Simulation summary

* Co2Ni2Al3 [R-3m, rhombohedral], (0001) in-plane biaxial strain of +2.4%: r²SCAN mean density of states in a window of roughly ±0.2 eV centred on EF 0.728 states/eV per atom, spin polarization ratio near the Fermi energy -44.96 %, largest local spin magnetic moment μ_spin 1.582 μB